DFT results

At the HSE06 ΔSCF on r2SCAN+rVV10 geometries level, an In atom (bonded to 3 C, and to O of the surface) of intact adsorbed InMe3 on β-Si₃N₄(0001) surface with 6.0 OH and 6.0 NH groups per nm² (coverage 0.67 × 10¹⁴ cm⁻²) (remark: its lab check passed, but had no case like this; the surface is metastable, as it has a lower form; its calibration, in a metal, may not carry over) shows a BE(In 3d5/2) relative to E_vac of the surface prior to adsorption (single-line experimental calibration) of 449.51 eV.
According to PBEsol ΔSCF on r2SCAN+rVV10 geometries, an In atom (bonded to 3 C, and to O of the surface) of intact adsorbed InMe3 on hydroxylated MgO(111), with 13.1 bridging OH per nm² (coverage 1.09 per nm²) (remark: its lab check passed, but had no case like this; its calibration, in a metal, may not carry over) has a BE(In 3d5/2) relative to E_vac of the surface prior to adsorption (single-line experimental calibration) of 447.23 eV.